Calculated properties

r²SCAN gives elemental tantalum (Ta) in No. 229 (tensile axis ∥ [211], all other σij = 0) a volumetric strain at a tensile strain of 1% of 0.3 %, a volumetric strain at a tensile strain of 2.5% of 0.8 %, a volumetric strain at a tensile strain of 5% of 1.6 %, a volumetric strain at a tensile strain of 7.5% of 2.4 %, a volumetric strain at a tensile strain of 8.8% of 2.7 % and a volumetric strain at a tensile strain of 10% of 2.9 %. r²SCAN gives SiO2 in P3121 (α-quartz structure, in hydrostatic tension) a ΔV/V0 at an average linear strain of 0.8% of 2.4 %, a ΔV/V0 at an average linear strain of 2% of 6.1 %, a ΔV/V0 at an average linear strain of 3% of 9.3 %, a ΔV/V0 at an average linear strain of 3.5% of 10.9 % and a ΔV/V0 at an average linear strain of 3.8% of 11.7 %. r²SCAN predicts that an ordered alloy formed by replacing 1 out of every 8 Ga atoms with C in gallium monoarsenide (GaAs) in No. 216 (charge-neutral Ga7CAs8 cell with F-43m symmetry, sheared on the (111) plane in the [11-2] direction, remaining stresses relaxed to zero) has a relative volume change at 1.4% shear strain of 0.0 %, a relative volume change at 3.5% shear strain of 0.0 %, a relative volume change at 7% shear strain of -0.1 %, a relative volume change at 10.5% shear strain of -0.3 %, a relative volume change at 14% shear strain of -0.5 % and a relative volume change at 17.5% shear strain of -0.9 %. r²SCAN gives an ordered alloy formed by replacing 1 out of every 16 Si atoms with Be in elemental silicon (Si) in No. 227 (charge-neutral Si15Be cell with F-43m symmetry, sheared on the (111) plane in the [11-2] direction, remaining stresses relaxed to zero) a relative volume change at 1.4% shear strain of 0.0 %, a relative volume change at 3.5% shear strain of 0.0 %, a relative volume change at 7% shear strain of -0.1 %, a relative volume change at 10.5% shear strain of -0.3 %, a relative volume change at 14% shear strain of -0.6 % and a relative volume change at 17.5% shear strain of -0.9 %. r²SCAN predicts that an ordered alloy formed by replacing 1 out of every 8 Al atoms with Ga in aluminium nitride (AlN) in No. 186 (wurtzite-type, uncharged Al7GaN8 cell in space group P3m1, under pure shear stress along [-12-10] on (10-10), remaining stresses relaxed) has a relative volume change at 1.4% shear strain of 0.0 %, a relative volume change at 3.5% shear strain of 0.0 %, a relative volume change at 7% shear strain of -0.1 %, a relative volume change at 10.5% shear strain of -0.3 %, a relative volume change at 14% shear strain of -0.7 % and a relative volume change at 17.5% shear strain of -1.2 %. r²SCAN gives moly disilicide (MoSi2) in No. 139 (C11b-type, [100] tensile loading, transverse and shear stresses relaxed) a volumetric strain at a tensile strain of 1% of 0.6 %, a volumetric strain at a tensile strain of 2.5% of 1.6 %, a volumetric strain at a tensile strain of 5% of 3.2 %, a volumetric strain at a tensile strain of 7.5% of 4.9 %, a volumetric strain at a tensile strain of 10% of 6.5 % and a volumetric strain at a tensile strain of 12.5% of 8.1 %.